Calculated properties

crystal & space group & system & method & remark & result \\
\hline
Ti$_3$ZnCN & P-3m1 & selenium at the carbon position, 1 in 8 & PBEsol & - & electronic density of states near the Fermi level (within about 0.4 eV) 0.466 states/eV per atom \\
CaMg5Y4 & P4/mmm & neutral Y vacancy (8-fold site), 40-atom cell & LDA & - & electronic density of states near the Fermi level (within about 0.4 eV) 1.001 states/eV per atom \\
NiAg$_8$In$_5$ intermetallic & Pm & neutral missing indium atom (site 5 of 5), 28-atom cell & HISS & - & electronic density of states near the Fermi level (within about 0.4 eV) 0.272 states/eV per atom \\
rhodium platinum silicide (RhPtSi) & F-43m & neutral missing silicon atom, 48-atom cell & MS-PBEl & - & electronic density of states near the Fermi level (within about 0.4 eV) 0.412 states/eV per atom \\
titanium aluminum nitride (Ti$_2$AlN) & P6$_3$/mmc & sodium at the titanium position, 1 in 16 & PBEsol & - & electronic density of states near the Fermi level (within about 0.4 eV) 0.435 states/eV per atom \\
PuGa$_6$ intermetallic & P4/nbm & lead at the gallium position (5-fold site), 1 in 24 & PBEsol & not the ground state & electronic density of states near the Fermi level (within about 0.4 eV) 1.190 states/eV per atom; spin polarisation in the vicinity of the Fermi level 76.11 %; M$_{tot}$ per cell 21.97 μ_B; highest spin moment of any atom 5.034 μ_B \\
hafnium niobium molybdenum nitride (HfNb$_6$MoN$_8$) & Pmm2 & tantalum at the niobium position (site 3 of 6), 1 in 12 & HISS & - & electronic density of states near the Fermi level (within about 0.4 eV) 0.128 states/eV per atom \\
Ca2Pd3Au & R-3m & - & LDA & - & electronic density of states near the Fermi level (within about 0.4 eV) 0.457 states/eV per atom \\
Sc$_2$Mn$_2$CSi$_2$ & I4/mmm & - & HISS & - & electronic density of states near the Fermi level (within about 0.4 eV) 0.323 states/eV per atom; spin polarisation in the vicinity of the Fermi level 63.29 %; highest spin moment of any atom 1.816 μ_B \\
Ta$_3$W$_3$Mo intermetallic & R3m & neutral missing molybdenum atom, 28-atom cell & PBEsol & - & electronic density of states near the Fermi level (within about 0.4 eV) 0.721 states/eV per atom \\
Zr4Mo4CN7 & Pm & - & r²SCAN+rVV10 & - & electronic density of states near the Fermi level (within about 0.4 eV) 0.389 states/eV per atom \\
fluorite-type neptunium dihydride & - & titanium at the neptunium position, 1 in 8 & r²SCAN & not the ground state; doubtful: the cells may be in different spin or electronic states, so their differences needn't come from the stated change & electronic density of states near the Fermi level (within about 0.4 eV) 0.370 states/eV per atom; spin polarisation in the vicinity of the Fermi level 23.26 %; M$_{tot}$ per cell 29.4 μ_B; highest spin moment of any atom 3.297 μ_B \\
potassium silver fluoride (K$_3$Ag$_2$F$_7$) & Ccce & neutral missing fluorine atom (site 2 of 3), 24-atom cell & vdW-DF-cx & - & electronic density of states near the Fermi level (within about 0.4 eV) 0.262 states/eV per atom \\
Ba$_3$In$_3$Ga$_2$ intermetallic & P6$_3$/mmc & neutral missing gallium atom, 32-atom cell & r²SCAN+SOC & - & electronic density of states near the Fermi level (within about 0.4 eV) 0.486 states/eV per atom \\
ordered Zr$_{0.75}$Ti$_{0.25}$N & P-1 & neutral missing zirconium atom (site 2 of 2), 32-atom cell & r²SCAN & - & electronic density of states near the Fermi level (within about 0.4 eV) 0.303 states/eV per atom \\
TaPd$_6$Bi intermetallic & P4/mmm & neutral missing tantalum atom, 32-atom cell & vdW-DF3-opt1 & - & electronic density of states near the Fermi level (within about 0.4 eV) 0.451 states/eV per atom \\
zirconium cobalt silicide (ZrCoSi) & Pnma & hafnium at the zirconium position, 1 in 8 & PBEsol & - & electronic density of states near the Fermi level (within about 0.4 eV) 0.704 states/eV per atom \\
titanium niobium tantalum carbide (TiNb$_4$TaC$_6$) & P1 & neutral missing carbon atom (next to 5 Nb and 1 Ti), 36-atom cell & HSE06 & - & electronic density of states near the Fermi level (within about 0.4 eV) 0.268 states/eV per atom \\
LaYSeS & R3m & neutral missing sulfur atom, 28-atom cell & HSE06 & - & electronic density of states near the Fermi level (within about 0.4 eV) 0.420 states/eV per atom \\
CaZnIn & Pnma & Cd substituting for In, 1 in 8 & r²SCAN+D3(BJ) & - & electronic density of states near the Fermi level (within about 0.4 eV) 0.385 states/eV per atom \\
Nb3WNi4Ge4 & Pm & - & HSE06 & - & electronic density of states near the Fermi level (within about 0.4 eV) 0.369 states/eV per atom; energy of mixing ΔE$_{mix}$ (reference states: NbNiGe and WNiGe, both in space group Pnma) -6.927 meV per atom \\
NiCu$_3$Al$_6$ intermetallic & P3m1 & neutral missing aluminum atom (site 1 of 6), 30-atom cell & r²SCAN-L & - & electronic density of states near the Fermi level (within about 0.4 eV) 0.199 states/eV per atom \\
Ti2FeCoSb2 & I-42d & neutral Fe vacancy, 24-atom cell & r²SCAN & - & electronic density of states near the Fermi level (within about 0.4 eV) 0.271 states/eV per atom; spin polarisation in the vicinity of the Fermi level -61.29 %; M$_{tot}$ per cell 1.998 μ_B; highest spin moment of any atom 1.871 μ_B \\
Mg$_2$RhAl$_3$ intermetallic & P6$_3$/mmc & - & OFR2 & - & electronic density of states near the Fermi level (within about 0.4 eV) 0.384 states/eV per atom \\
ytterbium copper antimonide (YbCuSb) & Cmc2$_1$ & - & PBEsol & doubtful & electronic density of states near the Fermi level (within about 0.4 eV) 3.792 states/eV per atom \\
Pd12InSb3 & P4/mmm & Cd substituting for Sb (site 1 of 2), 1 in 6 & LDA (VWN) & - & electronic density of states near the Fermi level (within about 0.4 eV) 0.377 states/eV per atom \\
Y$_4$Zn$_3$In intermetallic & R-3m & aluminum at the indium position, 1 in 4 & BEEF-vdW & - & electronic density of states near the Fermi level (within about 0.4 eV) 0.827 states/eV per atom \\
LaPd$_4$Zn$_7$Ga intermetallic & P1 & middle pair & r²SCAN & - & electronic density of states near the Fermi level (within about 0.4 eV) 0.427 states/eV per atom; defect pairing energy (negative when pairing is favourable) 0.008 eV \\
La2Ni2O5 & C2/c & Se substituting for O (4-fold site), 1 in 20 & PBEsol & doubtful: the moment doesn't fit the electron count, so bands are partly filled on this k-mesh & electronic density of states near the Fermi level (within about 0.4 eV) 0.277 states/eV per atom; spin polarisation in the vicinity of the Fermi level -40.30 %; M$_{tot}$ per cell 5.368 μ_B; highest spin moment of any atom 1.046 μ_B \\
zirconium niobium carbide (Zr$_2$Nb$_2$C$_3$) & R3m & neutral missing carbon atom (site 3 of 3), 28-atom cell & PBEsol & - & electronic density of states near the Fermi level (within about 0.4 eV) 0.497 states/eV per atom \\
MgLa$_2$Sn$_9$ intermetallic & P4/mmm & neutral missing tin atom (site 2 of 4), 24-atom cell & BEEF-vdW & - & electronic density of states near the Fermi level (within about 0.4 eV) 0.577 states/eV per atom \\
molybdenum vanadium telluride (Mo$_3$VTe$_8$) & Pmm2 & bismuth at the tellurium position (site 2 of 4), 1 in 16 & r²SCAN+rVV10 & - & electronic density of states near the Fermi level (within about 0.4 eV) 0.478 states/eV per atom; spin polarisation in the vicinity of the Fermi level -8.58 %; M$_{tot}$ per cell 1.407 μ_B; highest spin moment of any atom 1.305 μ_B \\